Calculated properties

| Formula | Space group | Method | Remark | net magnetization [μB per atom] |
|---|---|---|---|---|
| hexagonal HgTiB | P6_3/mmc, No. 194 | r²SCAN | - | 0.00 |
| cubic MnLi2Cl4 | Fd-3m, No. 227 | r2SCAN+rVV10 | - | 0.00 |
| rhombohedral Ag3SbTe3 | R-3, No. 148 | r2SCAN+rVV10 | - | 0.00 |
| tetragonal Bi2Pb2O4Te | I4/mmm, No. 139 | HSE06 | - | 0.00 |
| cubic Cu3Dy3Sb4 | I-43d, No. 220 | PBE | 4f moments left out | 0.00 |
| cubic Pd3PbO4 | Pm-3n, No. 223 | PBE | - | 0.00 |
| orthorhombic CuLi2N | Cmcm, No. 63 | HSE06 | - | 0.00 |
| orthorhombic ZnIrMg | Pnma, No. 62 | r²SCAN | - | 0.00 |
| triclinic NiCsF6 | P-1, No. 2 | r2SCAN+U | - | 0.62 |
| L21 Co2ScGe | - | PBE | - | 0.26 |
| orthorhombic CdGeN2 | Pna2_1, No. 33 | r2SCANh | - | 0.00 |
| rhombohedral WRbF7 | R3, No. 146 | PBE | - | 0.00 |
| orthorhombic Ge2SiO6 | Cmc2_1, No. 36 | r2SCAN+rVV10 | - | 0.00 |
| cubic CaTe | F-43m, No. 216 | PBE | - | 0.00 |
| monoclinic Fe2AgF3 | C2, No. 5 | r2SCAN+U | - | 0.00 |
| orthorhombic Pb3Lu | Pmma, No. 51 | r²SCAN | - | 0.00 |
| orthorhombic AlCuTi | Cmcm, No. 63 | r²SCAN | - | 0.43 |
| CdClF | P213 | r²SCAN | - | 0.00 |
| K4CdP2 | R-3m | PBE | - | 0.00 |
| monoclinic MgCl2·2H2O | C2/m, No. 12 | r2SCAN+D3 | - | 0.00 |
| rhombohedral FeLiSe2 | R3m, No. 160 | r2SCAN+rVV10 | - | 0.00 |
| cubic Ir2ZrMg | Fm-3m, No. 225 | r²SCAN | - | 0.00 |
| orthorhombic HfGdB8 | Cmmm, No. 65 | r²SCAN | - | 0.00 |
| orthorhombic BeRbP | Pnma, No. 62 | r2SCAN+rVV10 | - | 0.00 |
| monoclinic CoBaS2 | P2_1/m, No. 11 | r2SCAN+rVV10 | - | 0.00 |
| tetragonal FeMnCo3Se4 | P-42m, No. 111 | r²SCAN | - | 0.67 |
| tetragonal FeBrF2 | P4_2/mnm, No. 136 | r2SCAN+U | - | 0.00 |
| tetragonal HgTlLiTe2 | I-4m2, No. 119 | HSEsol | - | 0.00 |
| rhombohedral Mo2Cu3Cl9 | R32, No. 155 | r2SCAN+rVV10 | - | 0.00 |
| trigonal Be2NbC2 | P-3m1, No. 164 | r²SCAN | - | 0.00 |
| orthorhombic SnScS2Br | Pnma, No. 62 | PBE | - | 0.00 |
| tetragonal TiHfGe | I4/mmm, No. 139 | r²SCAN | - | 0.00 |